O interstitial at the SiO2/Si0.5Ge0.5(001) interface (Si0.5Ge0.5 strained to Si), in the Si0.5Ge0.5, 0.9 Å from interface 2, relaxed at charge 0 with bonds to 1 Ge + 1 Si and at charge -2 with bonds to 2 Si
functional: HSE06
remark: one site in one model; one charge is only metastable; its rebonding leaves an atom further out short of a bond; its depth differs with its charge; this method missed its lab check
transition level above valence band of amorphous SiO2 (0/-2): 5.90 eV
transition level below conduction band of amorphous SiO2 (0/-2): 1.57 eV
transition level above valence band of Si0.5Ge0.5 (-1/-2): 0.84 eV
transition level below conduction band of Si0.5Ge0.5 (-1/-2): -0.10 eV
transition level above valence band of amorphous SiO2 (-1/-2): 5.51 eV
transition level below conduction band of amorphous SiO2 (-1/-2): 1.96 eV

C at an interstitial site near the interface between (1-100)-oriented 4H-SiC and its SiO2 overlayer, d = 1.0 Å into a-SiO2 (interface 1), coordination 1 C + 1 O for charge +2 and 1 O for charge -2
functional: HSE06
remark: one site in one model; includes a wider rearrangement of the stack; its rebonding leaves an atom further out short of a bond; this method missed its lab check
transition level above valence band of amorphous SiO2 (0/-1): 4.95 eV
transition level below conduction band of amorphous SiO2 (0/-1): 2.52 eV